First-principles data

According to PBE0-D3(BJ)//ωB97X-D3(BJ), the electron-induced heterolytic cleavage PH2Br → PHBr⁺ + H⁻ in the gas phase (remark: not checked against measurements) has a thermodynamic threshold (T = 0 K) of 11.57 eV.
At the r²SCAN-D4//ωB97X-D3(BJ) level, the gas-phase dissociative ionization e⁻ + GeMeF3 → GeF3⁺ + CH3 + 2 e⁻ (remark: not checked against measurements) shows a thermodynamic threshold (T = 0 K) of 13.59 eV.
At the CCSD(T)//ωB97X-D3(BJ) level, the gas-phase dissociative ionization e⁻ + GaH(NMe2) → Ga(NMe2)⁺ + H + 2 e⁻ (remark: not checked against measurements) shows a thermodynamic threshold (T = 0 K) of 8.83 eV.
At the ωB97M-V//ωB97X-D3(BJ) level, the gas-phase dissociative ionization e⁻ + ZnMe(hfac) → Zn(hfac) + CH3⁺ + 2 e⁻ (hfac: hexafluoroacetylacetonato) (remark: not checked against measurements) shows a thermodynamic threshold (T = 0 K) of 12.94 eV.
At the CCSD(T)//ωB97X-D3(BJ) level, dissociative electron capture by gaseous CF2CFCF2 to form the C2F3⁻ anion and neutral CF2 (parent molecule: pentafluoroallyl radical) (remark: not checked against measurements) shows a thermodynamic threshold (T = 0 K) of 0.77 eV.
At the PBE0-D3(BJ)//ωB97X-D3(BJ) level, the gas-phase dissociative electron attachment e⁻ + ZrCpBr → ZrBr + Cp⁻ (remark: not checked against measurements; a ground state's spin is unsure) shows a thermodynamic threshold (T = 0 K) of 3.19 eV.
At the B2GP-PLYP-D3(BJ)//ωB97X-D3(BJ) level, the gas-phase dissociative electron attachment e⁻ + EtCHO → CH2CH2CHO + H⁻ (parent molecule: propanal) (remark: not checked against measurements) shows a thermodynamic threshold (T = 0 K) of 3.71 eV.
According to PBE0-D3(BJ)//ωB97X-D3(BJ), the gas-phase dissociative electron attachment e⁻ + Fe(CO)(NO)2 → Fe(CO)(NO)⁻ + NO (remark: not checked against measurements) has a thermodynamic threshold (T = 0 K) of 0.85 eV.
According to ωB97M-V//ωB97X-D3(BJ), the gas-phase dissociative electron attachment e⁻ + LaCp → La⁻ + Cp (remark: not checked against measurements; a ground state's spin is unsure; spin-contaminated; an atom's spin-orbit lowering may be too small) has a thermodynamic threshold (T = 0 K) of 3.87 eV.
According to B2GP-PLYP-D3(BJ)//ωB97X-D3(BJ), the gas-phase dissociative electron attachment e⁻ + GeCl2(PMe3) → GeCl(PMe3) + Cl⁻ (remark: not checked against measurements) has a thermodynamic threshold (T = 0 K) of 0.45 eV.
According to r²SCAN-D4//ωB97X-D3(BJ), dissociative ionization of gaseous W(N2) to W + N2⁺ + 2 e⁻ by electron impact (remark: not checked against measurements; includes a large, rough spin-orbit shift; a ground state's spin is unsure) has a thermodynamic threshold (T = 0 K) of 16.10 eV.
According to B2GP-PLYP-D3(BJ)//ωB97X-D3(BJ), the gas-phase dissociative ionization e⁻ + Si(iBu)F2 → Si(iBu)F + F⁺ + 2 e⁻ (remark: not checked against measurements) has a thermodynamic threshold (T = 0 K) of 22.57 eV.
At the B2GP-PLYP-D3(BJ)//ωB97X-D3(BJ) level, the gas-phase dissociative electron attachment e⁻ + GeMe3Et → GeMe3⁻ + C2H5 (remark: not checked against measurements) shows a thermodynamic threshold (T = 0 K) of 2.09 eV.
At the PBE0-D3(BJ)//ωB97X-D3(BJ) level, the electron-attachment-induced cleavage of vapor-phase MnBr(CO)3 into neutral Mn(CO)3 and the atomic bromine anion (remark: not checked against measurements; the double hybrid and the other functionals disagree) shows a thermodynamic threshold (T = 0 K) of 0.10 eV.
At the PBE0-D3(BJ)//ωB97X-D3(BJ) level, the gas-phase dissociative electron attachment e⁻ + SnBrI3 → SnI3 + Br⁻ (remark: not checked against measurements) shows a thermodynamic threshold (T = 0 K) of -0.43 eV.
According to ωB97M-V//ωB97X-D3(BJ), the gas-phase dissociative electron attachment e⁻ + SiCpF2 → SiF2 + Cp⁻ (remark: not checked against measurements) has a thermodynamic threshold (T = 0 K) of -0.96 eV.
At the CCSD(T)//ωB97X-D3(BJ) level, the gas-phase dissociative ionization e⁻ + HfCl(NMe2) → Hf(NMe2) + Cl⁺ + 2 e⁻ (remark: not checked against measurements; the spin-orbit correction may lower a closed shell slightly too much) shows a thermodynamic threshold (T = 0 K) of 18.18 eV.
At the PBE0-D3(BJ)//ωB97X-D3(BJ) level, the gas-phase ion-pair formation e⁻ + TaCl2(NMe2) → TaCl(NMe2)⁺ + Cl⁻ + e⁻ (remark: not checked against measurements; a ground state's spin is unsure) shows a thermodynamic threshold (T = 0 K) of 7.83 eV.
At the PBE0-D3(BJ)//ωB97X-D3(BJ) level, the gas-phase dissociative ionization e⁻ + Si(OMe)2(OtBu) → Si(OMe)(OtBu)⁺ + OCH3 + 2 e⁻ (remark: not checked against measurements) shows a thermodynamic threshold (T = 0 K) of 10.85 eV.
At the B2GP-PLYP-D3(BJ)//ωB97X-D3(BJ) level, the gas-phase dissociative electron attachment e⁻ + InCl2(NMe2) → InCl(NMe2)⁻ + Cl (remark: not checked against measurements) shows a thermodynamic threshold (T = 0 K) of 1.12 eV.
At the ωB97M-V//ωB97X-D3(BJ) level, the gas-phase dissociative electron attachment e⁻ + VMe → V⁻ + CH3 (remark: not checked against measurements) shows a thermodynamic threshold (T = 0 K) of 1.77 eV.
According to ωB97M-V//ωB97X-D3(BJ), electron-impact cracking of CH3CF=CH2 gas to H⁺ + CH2CFCH2 + 2e⁻ (parent molecule: 2-fluoropropene) has a thermodynamic threshold (T = 0 K) of 17.24 eV.
At the r²SCAN-D4//ωB97X-D3(BJ) level, F-atom loss on electron ionization of gaseous SiF3(OH) (products: SiF2(OH)⁺ + F + 2 e⁻) (remark: not checked against measurements) shows a thermodynamic threshold (T = 0 K) of 15.21 eV.
According to CCSD(T)//ωB97X-D3(BJ), the gas-phase dissociative electron attachment e⁻ + SnMe(NH2)2 → Sn(NH2)2⁻ + CH3 (remark: not checked against measurements) has a thermodynamic threshold (T = 0 K) of 0.70 eV.